First-principles data

Formula; Symmetry; Case; Functional; Result
CuAg; P-6m2; -; optB88-vdW; "density of states within about 0.2 eV of the Fermi level 0.302 states/eV per atom; mean Fermi velocity 11.67 10⁵ m/s; Drude plasma energy (mean over directions) 8.720 eV; Drude plasma energy (in the basal plane) 8.726 eV; Drude plasma energy (along c) 8.710 eV; resistivity times mean free path, ρλ (mean over directions) 7.926 10⁻¹⁶ Ω m²"
MoPt2; Immm, No. 71; -3% uniaxial strain along [010]; AM05; "density of states within about 0.2 eV of the Fermi level 0.593 states/eV per atom; mean Fermi velocity 5.272 10⁵ m/s; energy relative to the unstrained cell 12.00 meV/atom; uniaxial stress, positive in tension -8.405 GPa"
RaNiBr6; R-3m; on the lattice of RaPdBr6; SCAN; density of states within about 0.2 eV of the Fermi level 0.329 states/eV per atom
CuHf2Sb3; P-4m2, No. 115; -; OFR2; density of states within about 0.2 eV of the Fermi level 0.527 states/eV per atom